When the (0 1 0) surface of Sn2CaTe3 (Immm) (9.4 Å thick layer) is calculated with r2SCAN, the E_vac − E_VBM is 4.24 eV. When the (001) surface of LuNbO4 (C2/m) (13.5 Å film) is calculated with HSE06, the E_vac − E_VBM is 8.40 eV. We ran r2SCAN on the (0 0 1) surface of ZnTlCl3 (C2/m) (14.6 Å thick layer) and found that its E_vac − E_VBM is 7.34 eV. When the (1 1 0) surface of MoHfO4 (I41/amd) (7.0 Å thick layer) is calculated with HSE06, the E_vac − E_VBM is 4.78 eV. We ran HSE06 on a (110)-oriented film of ordered GaP0.5As0.5 (approximately 10 Å thick, with Sb on the outermost As sites) and found that its E_vac − E_VBM is 5.01 eV. When the (10-10) surface of Li3LaAs2 (P-3m1) (7.5 Å film) is calculated with PBEsol, the E_vac − E_VBM is 3.69 eV. In the lab, SnS2 (P-3m1) shows an ionisation energy of 6.44 eV (single crystal, 300 K, slight surface contamination, possible band bending, XPS). We ran HSE06@PBE on a sheet of 2H-SnS2 (P-3m1) (1 layer) and found that its E_vac − E_VBM is 7.34 eV. We ran r2SCAN on the (001) surface of AgSbS2 (P2/c) (10.8 Å film) and found that its E_vac − E_VBM is 5.58 eV.